Relaxed structures from a DFT study of a neutral N atom on Si's site in H-covered Si(001)-2×1, strained by −3.0% in its plane

They can include metastable forms, forms that only their symmetry keeps from distorting, and reference structures, such as a clean host or a free molecule. Many lattices were held, and may come from another functional. Learned potentials proposed many of the starting structures, and made any amorphous part.

A slab (48 H, 1 N and 223 Si atoms, net moment 1 μB), relaxed in r2SCAN+rVV10 with the first 64 atoms held:
272
Lattice="14.9135 0 0 0 14.9135 0 0 0 32.5" pbc="T T F"
H 1.111 1.864 6
H 2.618 1.864 6
H 4.839 1.864 6
H 6.346 1.864 6
H 8.568 1.864 6
H 10.074 1.864 6
H 12.296 1.864 6
H 13.803 1.864 6
H 1.111 5.593 6
H 2.618 5.593 6
H 4.839 5.593 6
H 6.346 5.593 6
H 8.568 5.593 6
H 10.074 5.593 6
H 12.296 5.593 6
H 13.803 5.593 6
H 1.111 9.321 6
H 2.618 9.321 6
H 4.839 9.321 6
H 6.346 9.321 6
H 8.568 9.321 6
H 10.074 9.321 6
H 12.296 9.321 6
H 13.803 9.321 6
H 1.111 13.049 6
H 2.618 13.049 6
H 4.839 13.049 6
H 6.346 13.049 6
H 8.568 13.049 6
H 10.074 13.049 6
H 12.296 13.049 6
H 13.803 13.049 6
Si 0 1.864 6.993
Si 3.728 1.864 6.993
Si 7.457 1.864 6.993
Si 11.185 1.864 6.993
Si 0 5.593 6.993
Si 3.728 5.593 6.993
Si 7.457 5.593 6.993
Si 11.185 5.593 6.993
Si 0 9.321 6.993
Si 3.728 9.321 6.993
Si 7.457 9.321 6.993
Si 11.185 9.321 6.993
Si 0 13.049 6.993
Si 3.728 13.049 6.993
Si 7.457 13.049 6.993
Si 11.185 13.049 6.993
Si 0 0 8.38
Si 3.728 0 8.38
Si 7.457 0 8.38
Si 11.185 0 8.38
Si 0 3.728 8.38
Si 3.728 3.728 8.38
Si 7.457 3.728 8.38
Si 11.185 3.728 8.38
Si 0 7.457 8.38
Si 3.728 7.457 8.38
Si 7.457 7.457 8.38
Si 11.185 7.457 8.38
Si 0 11.185 8.38
Si 3.728 11.185 8.38
Si 7.457 11.185 8.38
Si 11.185 11.185 8.38
Si 1.864 -0.001 9.764
Si 5.592 0 9.768
Si 9.322 0 9.763
Si 13.048 0.001 9.768
Si 1.864 3.729 9.763
Si 5.593 3.728 9.769
Si 9.321 3.729 9.763
Si 13.049 3.729 9.769
Si 1.864 7.457 9.763
Si 5.592 7.457 9.769
Si 9.322 7.457 9.762
Si 13.048 7.457 9.768
Si 1.864 11.187 9.764
Si 5.593 11.185 9.769
Si 9.322 11.186 9.763
Si 13.048 11.185 9.768
Si 1.863 1.864 11.146
Si 9.322 1.864 11.146
Si 1.862 5.593 11.148
Si 9.321 5.593 11.146
Si 1.863 9.322 11.146
Si 9.322 9.321 11.146
Si 9.322 13.05 11.147
Si 5.593 1.864 11.158
Si 13.048 1.864 11.157
Si 5.592 5.593 11.158
Si 13.047 5.593 11.158
Si 5.593 9.321 11.158
Si 13.047 9.321 11.157
Si 1.86 13.05 11.152
Si 5.593 13.05 11.157
Si 13.045 13.05 11.155
Si 0.004 1.864 12.538
Si 3.722 1.863 12.538
Si 7.464 1.863 12.538
Si 11.178 1.865 12.541
Si 0.002 5.594 12.541
Si 3.721 5.594 12.539
Si 7.464 5.593 12.539
Si 11.178 5.594 12.541
Si 0.004 9.323 12.538
Si 3.721 9.322 12.538
Si 7.464 9.321 12.538
Si 11.178 9.322 12.54
Si 7.465 13.05 12.539
Si 3.723 13.05 12.538
Si 11.179 13.051 12.542
Si 14.909 13.052 12.541
Si 0 0.003 13.93
Si 3.718 0 13.926
Si 7.469 0 13.928
Si 11.174 0.002 13.93
Si 0.004 3.727 13.926
Si 3.715 3.728 13.923
Si 7.468 3.728 13.925
Si 11.172 3.729 13.928
Si 0.005 7.46 13.927
Si 3.715 7.459 13.925
Si 7.467 7.458 13.926
Si 11.172 7.458 13.928
Si -0.001 11.186 13.928
Si 3.718 11.186 13.924
Si 7.471 11.185 13.926
Si 11.173 11.185 13.929
Si 5.594 0.001 15.292
Si 9.323 0 15.339
Si 13.041 0.01 15.307
Si 1.86 3.726 15.328
Si 5.592 3.728 15.288
Si 9.32 3.727 15.337
Si 13.044 3.728 15.298
Si 1.86 7.462 15.33
Si 5.591 7.459 15.29
Si 9.32 7.457 15.337
Si 13.044 7.461 15.298
Si 1.859 11.194 15.324
Si 5.595 11.185 15.29
Si 9.322 11.184 15.339
Si 13.041 11.179 15.305
Si 1.859 14.908 15.327
Si 1.856 1.856 16.717
Si 5.595 1.866 16.67
Si 9.322 1.864 16.737
Si 13.031 1.875 16.696
Si 1.86 5.593 16.718
Si 5.593 5.593 16.665
Si 9.321 5.592 16.732
Si 13.048 5.594 16.675
Si 1.855 9.334 16.716
Si 5.595 9.322 16.67
Si 9.322 9.32 16.737
Si 13.032 9.314 16.694
Si 5.592 13.049 16.669
Si 9.324 13.049 16.734
Si 1.864 13.051 16.731
Si 13.047 13.051 16.675
Si 3.75 1.854 18.069
Si 7.429 1.868 18.092
Si 11.196 1.882 18.126
Si 14.884 1.863 18.087
Si 3.753 5.594 18.071
Si 7.425 5.592 18.085
Si 11.215 5.593 18.093
Si 14.886 5.594 18.085
Si 3.749 9.336 18.068
Si 7.429 9.318 18.091
Si 11.198 9.304 18.125
Si 14.884 9.328 18.087
Si 7.425 13.049 18.085
Si 3.761 13.051 18.089
Si 11.217 13.05 18.096
Si 14.883 13.051 18.089
Si 3.763 3.721 19.44
Si 3.761 7.468 19.439
Si 3.779 0.003 19.475
Si 7.411 -0.001 19.473
Si 11.23 -0.001 19.491
Si 14.869 0 19.478
Si 7.412 3.734 19.478
Si 14.88 3.728 19.469
Si 11.206 3.761 19.519
Si 11.207 7.426 19.519
Si 7.414 7.451 19.478
Si 14.879 7.462 19.469
Si 3.779 11.186 19.475
Si 7.412 11.186 19.472
Si 11.231 11.187 19.49
Si 14.869 11.19 19.479
Si 1.868 0.002 20.773
Si 1.878 3.731 20.77
Si 9.287 3.775 20.836
Si 9.288 7.409 20.836
Si 1.878 7.459 20.77
Si 1.868 11.189 20.774
Si 9.314 11.191 20.781
Si 9.313 14.906 20.783
Si 5.572 3.732 20.911
Si 13.067 3.723 20.939
Si 5.571 7.455 20.908
Si 13.066 7.466 20.941
Si 5.601 0.003 20.952
Si 13.055 -0.001 20.96
Si 5.601 11.184 20.95
Si 13.054 11.191 20.96
Si 1.878 1.867 22.127
Si 9.331 1.868 22.12
Si 1.93 5.595 22.127
Si 1.878 9.323 22.127
Si 9.331 9.316 22.12
Si 1.864 13.053 22.131
Si 9.307 13.048 22.15
Si 5.603 1.888 22.343
Si 5.6 5.595 22.275
Si 9.307 5.591 22.3
Si 13.139 5.594 22.331
Si 5.603 9.299 22.341
Si 13.067 1.868 22.37
Si 13.066 9.322 22.371
Si 5.6 13.05 22.369
Si 13.044 13.052 22.388
Si 0.114 1.871 23.645
Si 3.656 1.867 23.63
Si 11.104 1.868 23.633
Si 7.557 2.03 23.615
Si 0.158 5.595 23.631
Si 3.712 5.595 23.643
N 8.109 5.591 23.648
Si 11.232 5.591 23.638
Si 7.557 9.152 23.612
Si 0.114 9.318 23.645
Si 3.656 9.323 23.629
Si 11.103 9.316 23.634
Si 3.639 13.052 23.636
Si 7.542 13.049 23.675
Si 11.077 13.049 23.661
Si 0.099 13.052 23.651
Si 8.224 4.089 24.626
Si 8.224 7.093 24.625
Si 0.685 0.005 24.908
Si 3.078 0.006 24.9
Si 10.504 0.019 24.905
Si 8.11 0.101 24.895
Si 0.709 3.734 24.903
Si 3.102 3.733 24.897
Si 10.581 3.751 24.887
Si 10.58 7.431 24.886
Si 0.71 7.455 24.904
Si 3.102 7.458 24.897
Si 8.111 11.083 24.896
Si 0.686 11.184 24.907
Si 3.078 11.184 24.898
Si 10.504 11.165 24.906
H 7.503 4.346 25.901
H 7.502 6.837 25.9
H 0.111 0.011 26.285
H 3.662 0.004 26.272
H 11.073 0.03 26.284
H 7.549 0.087 26.278
H 0.13 3.748 26.278
H 3.681 3.716 26.272
H 11.067 3.719 26.296
H 0.131 7.441 26.279
H 3.682 7.475 26.272
H 11.065 7.464 26.296
H 7.548 11.096 26.278
H 0.112 11.178 26.284
H 3.662 11.185 26.271
H 11.074 11.154 26.285

A slab (48 H, 1 N and 223 Si atoms, net moment 1 μB), relaxed in r2SCAN+rVV10 with the first 64 atoms held:
272
Lattice="14.9135 0 0 0 14.9135 0 0 0 32.5" pbc="T T F"
H 1.111 1.864 6
H 2.618 1.864 6
H 4.839 1.864 6
H 6.346 1.864 6
H 8.568 1.864 6
H 10.074 1.864 6
H 12.296 1.864 6
H 13.803 1.864 6
H 1.111 5.593 6
H 2.618 5.593 6
H 4.839 5.593 6
H 6.346 5.593 6
H 8.568 5.593 6
H 10.074 5.593 6
H 12.296 5.593 6
H 13.803 5.593 6
H 1.111 9.321 6
H 2.618 9.321 6
H 4.839 9.321 6
H 6.346 9.321 6
H 8.568 9.321 6
H 10.074 9.321 6
H 12.296 9.321 6
H 13.803 9.321 6
H 1.111 13.049 6
H 2.618 13.049 6
H 4.839 13.049 6
H 6.346 13.049 6
H 8.568 13.049 6
H 10.074 13.049 6
H 12.296 13.049 6
H 13.803 13.049 6
Si 0 1.864 6.993
Si 3.728 1.864 6.993
Si 7.457 1.864 6.993
Si 11.185 1.864 6.993
Si 0 5.593 6.993
Si 3.728 5.593 6.993
Si 7.457 5.593 6.993
Si 11.185 5.593 6.993
Si 0 9.321 6.993
Si 3.728 9.321 6.993
Si 7.457 9.321 6.993
Si 11.185 9.321 6.993
Si 0 13.049 6.993
Si 3.728 13.049 6.993
Si 7.457 13.049 6.993
Si 11.185 13.049 6.993
Si 0 0 8.38
Si 3.728 0 8.38
Si 7.457 0 8.38
Si 11.185 0 8.38
Si 0 3.728 8.38
Si 3.728 3.728 8.38
Si 7.457 3.728 8.38
Si 11.185 3.728 8.38
Si 0 7.457 8.38
Si 3.728 7.457 8.38
Si 7.457 7.457 8.38
Si 11.185 7.457 8.38
Si 0 11.185 8.38
Si 3.728 11.185 8.38
Si 7.457 11.185 8.38
Si 11.185 11.185 8.38
Si 1.865 0 9.762
Si 5.592 -0.001 9.77
Si 9.322 0 9.762
Si 1.864 3.728 9.761
Si 5.592 3.728 9.77
Si 9.321 3.728 9.761
Si 13.049 3.728 9.769
Si 1.865 7.458 9.761
Si 5.592 7.457 9.769
Si 9.322 7.457 9.761
Si 13.048 7.457 9.769
Si 1.864 11.186 9.762
Si 5.592 11.186 9.77
Si 9.321 11.186 9.762
Si 13.049 11.189 9.771
Si 13.049 14.909 9.77
Si 1.863 1.864 11.144
Si 9.321 1.864 11.144
Si 1.863 5.593 11.144
Si 9.322 5.593 11.144
Si 1.864 9.322 11.144
Si 9.321 9.322 11.144
Si 1.864 13.05 11.146
Si 9.322 13.049 11.146
Si 5.591 1.863 11.159
Si 13.048 1.861 11.155
Si 5.591 5.593 11.158
Si 13.048 5.593 11.157
Si 5.591 9.322 11.159
Si 13.048 9.323 11.156
Si 5.592 13.05 11.163
Si 13.049 13.049 11.169
Si 0.005 1.861 12.535
Si 3.718 1.862 12.539
Si 7.464 1.863 12.537
Si 11.178 1.861 12.536
Si 0.006 5.594 12.537
Si 3.719 5.593 12.537
Si 7.465 5.594 12.536
Si 11.177 5.594 12.538
Si 0.006 9.324 12.536
Si 3.719 9.321 12.538
Si 7.465 9.322 12.537
Si 11.178 9.324 12.537
Si 0.013 13.05 12.547
Si 3.718 13.049 12.542
Si 11.172 13.049 12.548
Si 7.467 13.05 12.541
Si 0.014 0.004 13.932
Si 3.709 0.001 13.929
Si 7.47 0.001 13.929
Si 11.165 0.004 13.932
Si 0.009 3.726 13.92
Si 3.712 3.728 13.923
Si 7.47 3.728 13.921
Si 11.173 3.726 13.92
Si 0.008 7.46 13.922
Si 3.712 7.457 13.924
Si 7.468 7.458 13.923
Si 11.172 7.461 13.922
Si 0.017 11.182 13.932
Si 3.711 11.184 13.928
Si 7.473 11.185 13.928
Si 11.167 11.182 13.933
Si 5.59 0.001 15.285
Si 1.858 3.724 15.332
Si 5.592 3.729 15.282
Si 9.323 3.725 15.331
Si 13.047 3.726 15.285
Si 1.858 7.46 15.333
Si 5.59 7.457 15.284
Si 9.322 7.462 15.332
Si 13.047 7.461 15.286
Si 5.592 11.185 15.284
Si 13.049 11.189 15.288
Si 13.046 14.91 15.289
Si 1.864 0.009 15.352
Si 9.315 0.01 15.351
Si 1.867 11.176 15.352
Si 9.317 11.177 15.352
Si 5.592 1.866 16.662
Si 13.047 1.861 16.662
Si 1.85 5.591 16.718
Si 5.59 5.593 16.659
Si 9.33 5.593 16.717
Si 13.047 5.593 16.659
Si 5.592 9.321 16.661
Si 13.049 9.326 16.663
Si 1.851 13.049 16.736
Si 5.591 13.05 16.659
Si 13.048 13.049 16.673
Si 9.331 13.051 16.737
Si 1.873 1.879 16.754
Si 9.308 1.88 16.753
Si 1.875 9.307 16.753
Si 9.31 9.308 16.753
Si 3.785 1.89 18.107
Si 7.398 1.888 18.108
Si 11.221 1.861 18.087
Si 14.873 1.86 18.087
Si 3.747 5.593 18.062
Si 7.434 5.591 18.063
Si 11.221 5.593 18.081
Si 14.873 5.592 18.081
Si 3.786 9.299 18.108
Si 7.398 9.297 18.107
Si 11.223 9.326 18.088
Si 14.875 9.326 18.087
Si 7.426 13.049 18.072
Si 14.87 13.049 18.104
Si 3.757 13.051 18.071
Si 11.226 13.05 18.104
Si 3.772 0.002 19.457
Si 7.417 0 19.457
Si 11.244 0.006 19.491
Si 14.856 0.005 19.49
Si 11.242 3.727 19.466
Si 14.853 3.726 19.466
Si 3.813 3.773 19.497
Si 7.367 3.772 19.499
Si 3.815 7.415 19.496
Si 7.369 7.412 19.497
Si 11.243 7.459 19.466
Si 14.855 7.459 19.466
Si 3.77 11.187 19.456
Si 7.415 11.185 19.456
Si 11.243 11.182 19.49
Si 14.854 11.18 19.491
Si 1.868 3.716 20.727
Si 9.314 3.717 20.728
Si 1.87 7.468 20.726
Si 9.315 7.469 20.728
Si 1.867 -0.001 20.765
Si 1.866 11.188 20.765
Si 9.319 11.189 20.766
Si 9.321 14.912 20.767
Si 5.594 0.037 20.91
Si 5.593 11.151 20.909
Si 13.05 0.018 20.991
Si 13.048 3.731 20.96
Si 5.589 3.976 21.042
Si 5.591 7.21 21.04
Si 13.049 7.454 20.96
Si 13.049 11.167 20.991
Si 1.965 5.592 22.043
Si 9.216 5.593 22.045
Si 1.877 1.868 22.111
Si 9.31 1.868 22.112
Si 1.875 9.318 22.108
Si 9.308 9.319 22.11
Si 9.322 13.05 22.128
Si 1.864 13.05 22.127
N 5.589 5.593 22.201
Si 5.593 1.949 22.3
Si 5.592 9.238 22.297
Si 5.594 13.051 22.336
Si 13.05 1.897 22.42
Si 13.048 5.592 22.381
Si 13.047 9.289 22.42
Si 13.049 13.05 22.392
Si 3.941 5.593 23.318
Si 7.242 5.593 23.323
Si 3.673 1.849 23.596
Si 7.513 1.85 23.595
Si 0.19 5.592 23.577
Si 10.994 5.594 23.577
Si 3.672 9.339 23.591
Si 7.511 9.339 23.593
Si 3.646 13.051 23.624
Si 7.54 13.051 23.626
Si 0.14 1.896 23.662
Si 11.047 1.897 23.664
Si 0.138 9.289 23.66
Si 11.045 9.291 23.662
Si 0.106 13.051 23.655
Si 11.081 13.05 23.657
Si 3.275 3.823 24.722
Si 7.91 3.822 24.724
Si 3.276 7.366 24.718
Si 7.908 7.366 24.722
Si 0.863 3.777 24.849
Si 10.322 3.779 24.849
Si 0.864 7.407 24.847
Si 10.32 7.409 24.848
Si 0.702 0.011 24.907
Si 3.093 0.008 24.891
Si 8.094 0.008 24.892
Si 10.487 0.012 24.907
Si 0.699 11.175 24.903
Si 3.091 11.179 24.889
Si 8.093 11.179 24.891
Si 10.485 11.176 24.906
H 3.888 3.889 26.081
H 7.297 3.886 26.083
H 3.891 7.3 26.077
H 7.295 7.302 26.081
H 0.139 0.015 26.288
H 3.69 0.013 26.258
H 7.497 0.013 26.259
H 11.049 0.014 26.289
H 0.387 3.823 26.262
H 10.801 3.825 26.263
H 0.389 7.362 26.261
H 10.797 7.364 26.262
H 0.138 11.171 26.285
H 3.688 11.172 26.255
H 7.496 11.172 26.257
H 11.047 11.17 26.288

A slab (48 H, 1 N and 223 Si atoms, net moment 1 μB), relaxed in r2SCAN+rVV10 with the first 64 atoms held:
272
Lattice="14.9135 0 0 0 14.9135 0 0 0 32.5" pbc="T T F"
H 1.111 1.864 6
H 2.618 1.864 6
H 4.839 1.864 6
H 6.346 1.864 6
H 8.568 1.864 6
H 10.074 1.864 6
H 12.296 1.864 6
H 13.803 1.864 6
H 1.111 5.593 6
H 2.618 5.593 6
H 4.839 5.593 6
H 6.346 5.593 6
H 8.568 5.593 6
H 10.074 5.593 6
H 12.296 5.593 6
H 13.803 5.593 6
H 1.111 9.321 6
H 2.618 9.321 6
H 4.839 9.321 6
H 6.346 9.321 6
H 8.568 9.321 6
H 10.074 9.321 6
H 12.296 9.321 6
H 13.803 9.321 6
H 1.111 13.049 6
H 2.618 13.049 6
H 4.839 13.049 6
H 6.346 13.049 6
H 8.568 13.049 6
H 10.074 13.049 6
H 12.296 13.049 6
H 13.803 13.049 6
Si 0 1.864 6.993
Si 3.728 1.864 6.993
Si 7.457 1.864 6.993
Si 11.185 1.864 6.993
Si 0 5.593 6.993
Si 3.728 5.593 6.993
Si 7.457 5.593 6.993
Si 11.185 5.593 6.993
Si 0 9.321 6.993
Si 3.728 9.321 6.993
Si 7.457 9.321 6.993
Si 11.185 9.321 6.993
Si 0 13.049 6.993
Si 3.728 13.049 6.993
Si 7.457 13.049 6.993
Si 11.185 13.049 6.993
Si 0 0 8.38
Si 3.728 0 8.38
Si 7.457 0 8.38
Si 11.185 0 8.38
Si 0 3.728 8.38
Si 3.728 3.728 8.38
Si 7.457 3.728 8.38
Si 11.185 3.728 8.38
Si 0 7.457 8.38
Si 3.728 7.457 8.38
Si 7.457 7.457 8.38
Si 11.185 7.457 8.38
Si 0 11.185 8.38
Si 3.728 11.185 8.38
Si 7.457 11.185 8.38
Si 11.185 11.185 8.38
Si 9.322 -0.001 9.761
Si 1.864 3.728 9.762
Si 5.593 3.727 9.77
Si 9.321 3.728 9.761
Si 13.049 3.727 9.769
Si 1.865 7.458 9.762
Si 5.592 7.457 9.769
Si 9.322 7.457 9.761
Si 13.048 7.458 9.769
Si 1.865 11.187 9.763
Si 5.593 11.186 9.77
Si 9.321 11.185 9.761
Si 13.048 11.189 9.77
Si 1.865 14.912 9.763
Si 5.593 14.912 9.77
Si 13.047 14.909 9.77
Si 1.866 1.862 11.146
Si 9.322 1.863 11.143
Si 1.864 5.593 11.145
Si 9.321 5.592 11.143
Si 1.866 9.322 11.146
Si 9.322 9.321 11.143
Si 9.32 13.049 11.143
Si 5.596 1.862 11.159
Si 13.049 1.86 11.156
Si 5.593 5.593 11.157
Si 13.046 5.593 11.157
Si 5.596 9.322 11.158
Si 13.048 9.325 11.156
Si 1.864 13.049 11.151
Si 5.594 13.049 11.163
Si 13.041 13.049 11.169
Si 0.006 1.859 12.536
Si 3.724 1.861 12.537
Si 7.469 1.861 12.539
Si 11.178 1.86 12.536
Si 0.004 5.593 12.535
Si 3.722 5.593 12.536
Si 7.466 5.593 12.537
Si 11.175 5.593 12.539
Si 0.005 9.325 12.535
Si 3.724 9.322 12.538
Si 7.468 9.322 12.539
Si 11.178 9.324 12.537
Si 0.004 13.05 12.543
Si 3.724 13.048 12.545
Si 7.469 13.049 12.542
Si 11.164 13.048 12.551
Si 0.01 -0.001 13.932
Si 3.722 0.001 13.931
Si 7.476 -0.001 13.931
Si 11.159 0.004 13.934
Si 0.004 3.725 13.917
Si 3.718 3.726 13.92
Si 7.473 3.727 13.922
Si 11.171 3.724 13.92
Si 0.003 7.461 13.918
Si 3.718 7.458 13.922
Si 7.471 7.457 13.925
Si 11.17 7.461 13.922
Si 0.009 11.185 13.93
Si 3.721 11.182 13.931
Si 7.479 11.184 13.93
Si 11.158 11.18 13.936
Si 5.603 0 15.294
Si 1.858 3.722 15.319
Si 5.596 3.727 15.282
Si 9.324 3.723 15.336
Si 13.043 3.726 15.285
Si 1.857 7.462 15.32
Si 5.595 7.455 15.285
Si 9.323 7.462 15.337
Si 13.042 7.459 15.286
Si 1.867 11.187 15.338
Si 5.604 11.182 15.292
Si 13.04 11.188 15.288
Si 1.868 14.911 15.338
Si 13.038 14.91 15.288
Si 9.314 0.014 15.365
Si 9.314 11.171 15.367
Si 1.86 1.867 16.726
Si 5.602 1.868 16.668
Si 13.025 1.861 16.661
Si 1.847 5.592 16.699
Si 5.595 5.59 16.659
Si 9.338 5.592 16.72
Si 13.04 5.592 16.66
Si 1.861 9.318 16.727
Si 5.605 9.316 16.669
Si 13.027 9.324 16.664
Si 1.886 13.048 16.739
Si 5.614 13.047 16.668
Si 9.344 13.05 16.745
Si 13.055 13.048 16.672
Si 9.298 1.887 16.771
Si 9.299 9.298 16.773
Si 3.739 5.591 18.043
Si 14.863 1.848 18.062
Si 3.767 1.86 18.071
Si 7.394 1.911 18.142
Si 11.209 1.873 18.109
Si 7.443 5.59 18.061
Si 11.22 5.592 18.096
Si 14.874 5.591 18.067
Si 3.769 9.324 18.071
Si 7.395 9.271 18.145
Si 11.21 9.31 18.11
Si 14.865 9.335 18.064
Si 3.792 13.047 18.093
Si 7.446 13.047 18.089
Si 11.24 13.048 18.112
Si 14.894 13.048 18.081
Si 3.77 3.735 19.435
Si 14.826 3.711 19.432
Si 3.772 7.447 19.434
Si 14.827 7.471 19.433
Si 3.81 0.008 19.469
Si 7.44 0.007 19.468
Si 11.262 0.007 19.497
Si 11.21 3.74 19.501
Si 7.36 3.807 19.539
Si 7.361 7.373 19.54
Si 11.211 7.443 19.502
Si 3.811 11.174 19.471
Si 7.441 11.175 19.47
Si 11.261 11.176 19.498
Si 14.887 11.187 19.468
Si 14.885 14.91 19.467
Si 1.836 3.697 20.683
Si 1.838 7.487 20.682
Si 9.344 0.01 20.783
Si 9.296 3.756 20.809
Si 9.297 7.425 20.81
Si 1.893 11.192 20.754
Si 9.344 11.174 20.784
Si 1.891 14.906 20.752
Si 5.637 0.069 20.937
Si 5.637 11.115 20.939
Si 13.091 0.005 20.97
Si 13.048 3.729 20.954
Si 5.497 4.02 21.002
Si 5.498 7.162 21.002
Si 13.05 7.454 20.956
Si 13.092 11.177 20.969
N 5.207 5.591 21.872
Si 1.842 5.592 21.965
Si 1.914 1.865 22.087
Si 9.358 1.878 22.142
Si 1.916 9.319 22.087
Si 9.36 9.305 22.141
Si 1.894 13.05 22.121
Si 9.346 13.049 22.127
Si 9.266 5.59 22.215
Si 5.657 2.013 22.328
Si 5.658 9.17 22.329
Si 5.627 13.05 22.335
Si 13.119 1.877 22.389
Si 13.066 5.59 22.376
Si 13.12 9.307 22.389
Si 13.085 13.047 22.384
Si 3.856 5.592 23.099
Si 3.714 1.845 23.571
Si 11.145 1.862 23.642
Si 0.172 5.59 23.572
Si 0.195 9.29 23.649
Si 3.715 9.339 23.572
Si 11.146 9.322 23.641
Si 3.68 13.049 23.619
Si 7.57 13.048 23.627
Si 11.113 13.049 23.644
Si 0.193 1.893 23.651
Si 7.591 1.904 23.653
Si 11.106 5.591 23.669
Si 7.592 9.278 23.651
Si 0.14 13.048 23.653
Si 7.6 5.59 23.867
Si 3.326 3.856 24.616
Si 3.326 7.327 24.616
Si 0.921 3.788 24.814
Si 0.921 7.393 24.812
Si 0.74 0.011 24.901
Si 3.132 0.011 24.882
Si 8.13 0.006 24.883
Si 10.527 0.003 24.899
Si 10.607 3.708 24.943
Si 10.608 7.476 24.941
Si 0.743 11.172 24.899
Si 3.134 11.173 24.881
Si 8.131 11.176 24.883
Si 10.527 11.181 24.897
Si 8.219 3.684 25.02
Si 8.219 7.498 25.018
H 3.979 4.004 25.95
H 3.978 7.179 25.951
H 3.734 0.022 26.246
H 0.489 3.823 26.242
H 0.489 7.36 26.241
H 3.736 11.164 26.246
H 0.179 0.021 26.283
H 7.554 0.004 26.259
H 11.093 0.001 26.279
H 11.246 3.697 26.291
H 11.246 7.487 26.29
H 0.181 11.162 26.281
H 7.554 11.179 26.259
H 11.093 11.183 26.278
H 7.668 3.591 26.402
H 7.669 7.592 26.4
